First-principles data

1. Ge, tungsten interstitial migration, q = 0: RPA+ on r2SCAN's orbitals (remark: At the highest saddle the closed shell isn't the lowest electronic state; If the spin changes on the way, to 2 unpaired electrons, the barrier in r2SCAN in the smaller cell could be as low as 0.76 eV; If the spin changes on the way, to 4 unpaired electrons, the barrier in r2SCAN in the smaller cell could be as low as 0.84 eV; r2SCAN's gap at that k-point is only 0.20 eV in one structure, and the RPA is unsure at small gaps) ΔEm for three-dimensional migration 1.13 eV
2. trigonal Hg2SeS [#156]: r2SCAN+rVV10 mean atomic volume 27 Å3/atom
3. trigonal KLaFe(CN)6 (10-10) [#163], top layer 2 N, then KLaN2: DFT (r2SCAN) surface energy σ 0.5 J/m²
4. rhombohedral LaCuO3 (10-11) [#167], top layer a half layer of LaO, then O, from the bulk band edges: DFT (r2SCAN) ionization potential (IP) 5.1 eV
5. Heusler Ni2TiGa (111) [#225], top layer a half layer of Ga, then Ni: DFT (r2SCAN) surface energy σ 2.2 J/m²
6. monoclinic Y2RhGa3 (20-1) [#8], top layer Y, then Ga: DFT (r2SCAN) work function Φ 3.3 eV
7. rhombohedral NaBa3TaO6 [#167], V_Na: r2SCAN with HSE06 band edges (remark: further charges may be stable) no. of unpaired electrons for defect charge +1 0.00, no. of unpaired electrons for defect charge 0 1, no. of unpaired electrons for defect charge -1 0.00
8. monoclinic SrZn2F6 (110) [#12], top layer F, then F and Zn: DFT (r2SCAN) surface energy σ 0.4 J/m²